Calculated properties

DFT-HSE06 run on HgGa₄Sb₄Te [R3m] finished: computed minimum direct band gap = 0.56 eV
DFT-HSE06 run on SrCl₄ [P-1] finished: computed minimum direct band gap = 4.03 eV
DFT-HSE06 run on Ba₂La₃Ti₃NbO₁₅ [P3c1] finished: computed minimum direct band gap = 4.51 eV, density = 6.13 g/cc, energy relative to competing phases = 18 meV per atom
DFT-HSE06 run on Al₅Sb₃Te₃ [Cm] finished: computed minimum direct band gap = 1.25 eV, computed Eg^SOC = 1.17 eV, density = 4.32 g/cc, energy relative to competing phases = 23 meV per atom
HSE06+D3 run on Cd₂TeSe [R3m] finished: computed minimum direct band gap = 1.11 eV, density = 5.87 g/cc, energy relative to competing phases = 20 meV per atom
DFT-HSE06 run on CuInSnSe₄ [I-4] finished: computed minimum direct band gap = 1.31 eV, computed Eg^SOC = 1.21 eV; vs measured: CuInSnSe4 (tetragonal): band gap = 0.71 eV
DFT-HSE06 run on CaSn₄Te₅ [I4/mmm] finished: computed minimum direct band gap = 0.53 eV
DFT-HSE06 run on Ag6HgBr8 [Fm-3m] finished: computed minimum direct band gap = 1.96 eV